Computed values

Al5 N6 (No. 44)
functional: DFT (r2SCAN)
static dielectric constant ε<sub>0</sub>: 8.1

Ba3(BO3)2 (R-3c)
functional: DFT (r2SCAN)
static dielectric constant ε<sub>0</sub>: 11.1

Al23 K1 O34 (No. 38)
functional: hybrid DFT (HSE06)
static dielectric constant ε<sub>0</sub>: 9.9

Ba1 I6 Mg1 Na2 (No. 4)
functional: DFT (r2SCAN)
static dielectric constant ε<sub>0</sub>: 10.3

B3 F1 H4 Mg4 O6 (No. 3)
functional: r²SCAN+rVV10
static dielectric constant ε<sub>0</sub>: 3.8